gaseous Mo(CO)3(CNMe), name: tricarbonyl(methyl isocyanide)molybdenum by ωB97M-V//ωB97X-D3(BJ) (remark: not checked against measurements) => vertical electron affinity 0.74 eV, adiabatic electron affinity 1.05 eV, anion vertical detachment energy 1.71 eV
gaseous CrI3, name: chromium triiodide by PBE0-D3(BJ)//ωB97X-D3(BJ) (remark: not checked against measurements; probably a little low, as the bonds to iodine come out too short) => vertical electron affinity 3.44 eV, anion vertical detachment energy 4.10 eV
gaseous GeOI2, name: diiodooxogermanium by PBE0-D3(BJ)//ωB97X-D3(BJ) (remark: not checked against measurements; probably a little low, as the bonds to iodine come out too short) => vertical electron affinity 1.56 eV, anion vertical detachment energy 3.51 eV
gaseous NHCl, name: chlorohydridonitrogen by CCSD(T)//ωB97X-D3(BJ) (remark: not checked against measurements) => vertical electron affinity 1.04 eV, adiabatic electron affinity 1.25 eV, anion vertical detachment energy 1.38 eV
gaseous GeH2I2, name: diiodogermane by PBE0-D3(BJ)//ωB97X-D3(BJ) (remark: not checked against measurements; probably a little low, as the bonds to iodine come out too short) => vertical electron affinity 0.45 eV, anion vertical detachment energy 2.77 eV
gaseous SnFI, name: fluoroiodotin by PBE0-D3(BJ)//ωB97X-D3(BJ) (remark: not checked against measurements; probably a little low, as the bonds to iodine come out too short) => vertical electron affinity 1.34 eV, anion vertical detachment energy 1.63 eV
gaseous Cu(hfac)(vtms), name: (hexafluoroacetylacetonato)(vinyltrimethylsilane)copper by r²SCAN-D4//ωB97X-D3(BJ) (remark: not checked against measurements) => vertical electron affinity 0.95 eV, adiabatic electron affinity 1.60 eV, anion vertical detachment energy 1.83 eV
gaseous HfCp(NMe2), name: (cyclopentadienyl)(dimethylamido)hafnium by B2GP-PLYP-D3(BJ)//ωB97X-D3(BJ) (remark: not checked against measurements; spin-contaminated) => vertical electron affinity 0.24 eV, adiabatic electron affinity 0.33 eV, anion vertical detachment energy 0.35 eV
gaseous Mo(MeCp), name: (methylcyclopentadienyl)molybdenum by CCSD(T)//ωB97X-D3(BJ) (remark: not checked against measurements) => vertical electron affinity 0.93 eV, adiabatic electron affinity 1.09 eV, anion vertical detachment energy 1.23 eV
gaseous C6F12O, name: perfluoro(2-methyl-3-pentanone) by ωB97M-V//ωB97X-D3(BJ) (remark: not checked against measurements) => vertical electron affinity 0.95 eV, anion vertical detachment energy 2.37 eV
gaseous ReO2, name: rhenium dioxide by PBE0-D3(BJ)//ωB97X-D3(BJ) (remark: not checked against measurements) => vertical electron affinity 2.35 eV, adiabatic electron affinity 2.36 eV, anion vertical detachment energy 2.42 eV
gaseous Cu(thd), name: (2,2,6,6-tetramethyl-3,5-heptanedionato)copper by r²SCAN-D4//ωB97X-D3(BJ) (remark: not checked against measurements) => vertical electron affinity 0.46 eV, adiabatic electron affinity 0.64 eV, anion vertical detachment energy 1.27 eV
gaseous RhOCl2, name: dichlorooxorhodium by B2GP-PLYP-D3(BJ)//ωB97X-D3(BJ) (remark: not checked against measurements; spin-contaminated) => vertical electron affinity 2.63 eV, anion vertical detachment energy 4.66 eV
gaseous SiH3SiH, name: silylsilylene by ωB97M-V//ωB97X-D3(BJ) (remark: not checked against measurements) => vertical electron affinity 1.38 eV, adiabatic electron affinity 1.53 eV, anion vertical detachment energy 1.61 eV
gaseous SiClBr, name: bromochlorosilylene by PBE0-D3(BJ)//ωB97X-D3(BJ) (remark: not checked against measurements) => vertical electron affinity 1.16 eV, adiabatic electron affinity 1.43 eV, anion vertical detachment energy 1.64 eV
gaseous Ni(NMe2), name: (dimethylamido)nickel by r²SCAN-D4//ωB97X-D3(BJ) (remark: not checked against measurements) => vertical electron affinity 0.78 eV
gaseous FeI2(CO), name: carbonyldiiodoiron by ωB97M-V//ωB97X-D3(BJ) (remark: not checked against measurements; probably a little low, as the bonds to iodine come out too short) => vertical electron affinity 2.22 eV, anion vertical detachment energy 3.29 eV
gaseous TiCl2(OEt), name: dichloro(ethoxo)titanium by ωB97M-V//ωB97X-D3(BJ) (remark: not checked against measurements; spin-contaminated) => vertical electron affinity 0.91 eV
gaseous MoCl3(NMe2), name: trichloro(dimethylamido)molybdenum by B2GP-PLYP-D3(BJ)//ωB97X-D3(BJ) (remark: not checked against measurements) => vertical electron affinity 1.18 eV, adiabatic electron affinity 2.00 eV, anion vertical detachment energy 2.91 eV
gaseous [CuI]2, name: copper monoiodide dimer by ωB97M-V//ωB97X-D3(BJ) (remark: not checked against measurements; probably a little low, as the bonds to iodine come out too short) => vertical electron affinity 0.44 eV, anion vertical detachment energy (the anion is rearranged) 2.22 eV
gaseous SiBr3I, name: tribromoiodosilane by ωB97M-V//ωB97X-D3(BJ) (remark: not checked against measurements) => vertical electron affinity 0.27 eV, adiabatic electron affinity 1.45 eV, anion vertical detachment energy 2.84 eV
gaseous Ni(MeCp)F, name: fluoro(methylcyclopentadienyl)nickel by ωB97M-V//ωB97X-D3(BJ) (remark: not checked against measurements; the double hybrid and the other functionals disagree) => vertical electron affinity 0.94 eV, adiabatic electron affinity 1.16 eV, anion vertical detachment energy 1.83 eV
gaseous Fe(O2CH)2, name: bis(formato)iron by B2GP-PLYP-D3(BJ)//ωB97X-D3(BJ) (remark: not checked against measurements; the double hybrid and the other functionals disagree; spin-contaminated; an electronic state is unsure) => vertical electron affinity -0.20 eV
gaseous NiI, name: nickel monoiodide by r²SCAN-D4//ωB97X-D3(BJ) (remark: not checked against measurements; probably a little low, as the bonds to iodine come out too short) => vertical electron affinity 1.58 eV